r2SCAN predicts that Ba₄NiZn in P4/mmm, tetragonal has a formation energy of 0.02 eV per atom.
LDA gives BaMg₂O₈P₂ in R3̄, rhombohedral a mean electronic relative permittivity of 2.880, a long-wavelength refractive index (mean over directions) of 1.697 and a birefringence (extraordinary less ordinary index) of 0.000.